adsorbate-free Ru (0001) facet, C atom (in C4CrO4; bonded to O and Cr; one of 2 alike) of reacted Cr(CO)6 (split into C4CrO4 (on Ru) and 2 × CO (on Ru)), adsorbed at an areal density of 0.99/nm² by PBEsol ΔSCF on r2SCAN+rVV10 geometries (remark: its lab check passed, but had no case like this; other products may be lower) → C 1s core-level binding energy (CLBE, Fermi-level reference, aligned to one measured peak) 285.36 eV
hydroxylated α-Al2O3(0001), with 15.3 bridging OH per nm², C atom (in C2H6AlO3; bonded to 3 H and Al) of the adsorbed product of the step O-AlMe2* + O3 → O-AlMe(OOOMe)* (earlier: AlMe3 monomer binds at O-H and loses Me as CH4), coverage 0.73 per nm² by PBEsol ΔSCF on r2SCAN+rVV10 geometries (remark: its lab check passed, but had no case like this; the product may have lower forms) → C 1s XPS peak position on a binding-energy scale zeroed at the adsorbate-free surface's vacuum level and calibrated with one measured line 287.27 eV
bare, unpassivated amorphous InGaZnO4, C atom (bonded to 3 H and Si; one of 3 alike) of intact adsorbed SiHMe3, adsorbed at an areal density of 0.86/nm² by HSE06 ΔSCF on r2SCAN+rVV10 geometries (remark: its lab check passed, but had no case like this; one small patch, and a learned potential made the glass; at best metastable, as a reacted form is lower) → C 1s XPS peak position on a binding-energy scale zeroed at the adsorbate-free surface's vacuum level and calibrated with one measured line 290.15 eV
bare Mo(110), C atom (in C6H16NSi; bonded to 3 H and C; one of 4 alike) of reacted SiH3(NiPr2) (split into C6H16NSi (on Mo) and H (on Mo)), coverage 0.89 per nm² by RPBE ΔSCF on r2SCAN+rVV10 geometries (remark: its lab check passed, but had no case like this; other products may be lower; a charge-transfer final state, so the main line may lie higher) → C 1s core-level binding energy (CLBE, Fermi-level reference, aligned to one measured peak) 284.70 eV